We ran HSE06 on a Sr-for-Ga substitution in β-gallium(III) oxide (space group C2/m) (octahedral Ga site, charge -1) and found that its d(Sr–O) to the closest O atom is 2.25 Å, its Sr–O stretching force constant for the nearest O atom is 8.1 eV/Å², its strontium–oxygen separation for the 2nd to 3rd closest neighbouring oxygen atoms is 2.29 Å, its bond-stretching force constant between strontium and each of its 2nd to 3rd closest oxygen atoms is 6.9 eV/Å², its distance from Sr to each of its 4th through 6th closest O neighbors is 2.40 Å and its Sr–O stretching force constant for the 4th to 6th nearest O atoms is 4.0 eV/Å².
We ran PBEsol ΔSCF on r2SCAN+rVV10 geometries on a Cl atom (bonded to 2 Zn of the surface) of reacted TaCl5 (split into Cl4Ta (on F, O and Zn) and Cl (on Zn)) on fluorinated wurtzite ZnO(10-10), with 11.9 F per nm² (coverage 0.75 per nm²) (remark: its lab check passed, but had no case like this; the surface is metastable, as it has a lower form; other products may be lower) and found that its binding energy E$_b$ of the chlorine 2p3/2 level with respect to the vacuum level of the surface without adsorbates (calibrated to one measured line) is 205.38 eV.
We ran r²SCAN on Al on Si's site next to interstitial Fe in diamond cubic Si (space group Fd-3m) (charge +1, Cs symmetry) and found that its Al–Si separation averaged over 2 neighbours of the defect's aluminum atom (64-site supercell, single-k-point sampling) is 2.407 Å and its total spin magnetic moment is 4 μB.
When the reaction of BCl$_3$ with CH$_3$C(O)OH to form BCl$_2$OC(CH$_3$)(O) and HCl in the gas phase is calculated with ωB97X-D3(BJ), the reacting B-Cl bond length in reactant 1 is 1.74 Å, the B–Cl Mayer bond order in the first reactant (reacting bond) is 1.33, the q(B) (Hirshfeld, reactant 1) is 0.16 e, the H–O bond length (reacting bond, second reactant) is 0.97 Å and the Mayer bond index for the H-O bond that reacts in the second reactant is 0.95.
When a silicon dangling bond back-bonded to three oxygen atoms near the interface of SiO$_2$ with Si$_{0.5}$Ge$_{0.5}$(001) coherently strained to Si (3.6 Å into the amorphous SiO2 from interface 2, total charge 0, reaction: Si-H + H2O → Si-OH + H2) is calculated with r²SCAN (remark: one path at one site in one model; an end point may not be fully relaxed; not checked against measurements), the forward activation energy is 1.51 eV.
We ran rev-vdW-DF2 on Al(CH3)2Cl adsorbed on Al-terminated θ-CuAl2(001) precovered with 2.2 Me-amd per nm² (1.83 nm² cell, Me-amd: N,N'-dimethylacetamidinate) (remark: the layer rearranges into a lower form than its reference) and found that its minimum Al-Al bond length between adsorbate and surface is 2.75 Å, its shortest Cl-Al distance (adsorbate Cl, surface Al) is 2.51 Å, its maximum Al-C bond length within the adsorbate is 2.00 Å and its d_Al–Cl of the adsorbed species is 2.30 Å.
When polar orthorhombic HfO$_2$ (space group 29) with cation-site Pr at 18.8% and compensating O vacancies on 4.69% of the O sublattice (stress-free, one quasi-random Hf26Pr6O61 cell, single domain, axis 1 the long one and 3 along the polarization as counted from fluorite) is calculated with r2SCAN+rVV10 (remark: not checked against measurements; the polar phase is strongly distorted), the piezoelectric coefficient d$_{33}$ is -1.7 pm/V, the piezoelectric coefficient d$_{31}$ is -1.9 pm/V, the piezoelectric coefficient d$_{32}$ is -0.4 pm/V, the piezoelectric coefficient d$_{15}$ is 1.4 pm/V, the piezoelectric coefficient d$_{24}$ is 5.1 pm/V and the d$_{33}$,f of a substrate-clamped film along the c axis is -2.48 pm/V.
We ran r²SCAN on an O atom (bonded to 1 In and 2 Ga; to 1 In and 3 Ga without the defect; 3.07 Å from the defect) at an O vacancy holding one H (charge -1; as H on metal; the missing O was bonded to 1 In, 1 Ga and 1 Zn; nearest metals Ga at 1.7 Å, In at 2.0 Å, Zn at 2.2 Å, Ga at 3.2 Å and Ga at 3.7 Å) in amorphous oxide with a metal composition of In:Ga:Zn = 1:4:1 (remark: not checked against measurements; a learned potential made the glass; metals trap two of the electrons, and in HSE06 such forms are almost never as stable as charge +1; without the cell's charged background, about 0.2 eV higher per unit of positive charge; with the core hole its sign may differ) and found that its initial-state O 1s core-level shift (CLS) from the mean O binding energy in the defect-free film is 0.44 eV and its initial-state chemical shift of the O 1s XPS binding energy from the same atom's defect-free value is 0.25 eV.
We ran rev-vdW-DF2 on the reaction MoOCl4(g) + 4/3 Al(CH3)3(g) → Mo(s) + 4/3 AlCl3(g) + CO(g) + 3/2 H2(g) + 3 CH3(g) (remark: this method missed its lab check, putting depositions too far uphill) and found that its E$_{elec}$(products) − E$_{elec}$(reactants) is 4.24 eV, its thermodynamic driving force as ΔG of reaction at 200 °C, each gas at 1 bar is 0.90 eV, its thermodynamic driving force as ΔG of reaction at 300 °C, each gas at 1 bar is 0.32 eV and its thermodynamic driving force as ΔG of reaction at 400 °C, each gas at 1 bar is -0.26 eV.
We ran RPBE on rescaled rev-vdW-DF2 geometries on an interstitial B atom beneath the NiAl(100) surface with Al termination (1.5 B atoms/nm², most stable site 2.15 to 4.3 Å deep) (remark: the same calculation in rev-vdW-DF2 missed its lab check on pure metals; the clean slab may be magnetic; run without spin, though it may be magnetic) and found that its absorption energy of B relative to BH$_3$(g) − 3/2 H$_2$(g) (negative = exothermic) is 1.51 eV.
When an As vacancy close to the interface between Al$_2$O$_3$ and the As-terminated In$_{0.5}$Ga$_{0.5}$As(001) surface (3.8 Å into the In0.5Ga0.5As from interface 1, the upper As-terminated (001) face of In0.5Ga0.5As against Al2O3, at a site bonded to 2 Ga + 2 In) is calculated with r²SCAN (remark: one site in one model; one charge is only metastable; the defect moves or rebonds away from this site; includes a wider rearrangement of the stack; not converged with the cell's size; the same calculation in HSE06 missed its lab check), the thermodynamic charge transition level ε(-1/-3) referenced to the In$_{0.5}$Ga$_{0.5}$As valence band maximum is 0.33 eV.
We ran PBEsol + non-self-consistent spin-orbit coupling on rescaled r2SCAN geometries on a free-standing 0.44 nm thick (100) film of OsSi (space group Pm-3m) (3 atomic layers, both faces Si-terminated, 300 K, current along [011]) (remark: not checked against measurements) and found that its Sharvin conductance per width G$_{Sh}$/W at a Fermi-level offset of -0.2 eV is 5.67 G₀/nm, its Sharvin conductance per width G$_{Sh}$/W at a Fermi-level offset of -0.1 eV is 4.37 G₀/nm, its Sharvin conductance per width G$_{Sh}$/W at a Fermi-level offset of +0.1 eV is 4.93 G₀/nm and its Sharvin conductance per width G$_{Sh}$/W at a Fermi-level offset of +0.2 eV is 4.82 G₀/nm.
When the reaction O-TiBr3* + H2O → O-TiBr2(OH)* + HBr (co-reactant's ligand exchange; following O-H* + TiBr4 → O-TiBr3* + HBr; the grafted Ti is bonded to one O and one OH of the surface) on hydroxylated anatase TiO$_2$(001), OH_t density = 4.7 nm⁻² (t = terminal) (1.28 nm² cell) is calculated with r2SCAN+rVV10, the ΔE$_{ZPE}$ of adsorption, prior to reaction is 0.10 eV and the zero-point energy correction to the reaction energy from the separated reactants to the separated products is -0.07 eV.
We ran r2SCAN+rVV10//rev-vdW-DF2 on CH$_3$CH$_2$I* → CH$_3$CHI* + H* on Ru(0001) precovered with 5.9 CH$_3$/nm² (1.02 nm² cell) (remark: the same calculation in rev-vdW-DF2 missed its lab check on clean surfaces' barriers; the barrier may be too high, as the path starts above the reactants' lowest state) and found that its intrinsic activation energy of the surface step, from the adsorbed reactant is 0.82 eV.
When a Rh-for-C substitution in Si$_2$CN$_4$ (silicon carbodiimide nitride) (space group Aea2) is calculated with DD-RSH-CAM (remark: less sure for a partly filled d or f shell; a charge may not be stable; an unsure finite-size correction; the carriers may be the host's own), the (3−/5−) transition level above the valence band is 7.31 eV and the (3−/5−) transition level below the conduction band is 0.15 eV.
We ran ωB97M-V/C-PCM//B3LYP-D4 on the aqueous reaction H2O2 + H6O5Si3 (SMILES O[Si]1(O)O[SiH2]O[SiH2]O1) → Si(OH)2(OOH)(OSiH2OSiH2OH) (undissociated molecules at 1 mol/L in pure water, no explicit solvent) (remark: checked against only a few measurements) and found that its reaction free energy at 25 °C is 35.2 kJ mol⁻¹.